Computed values

| crystal | space group | theory | electron band mass [m0] |
|---|---|---|---|
| Zn3BeTe4 | P-43m, #215 | r²SCAN | 0.26 |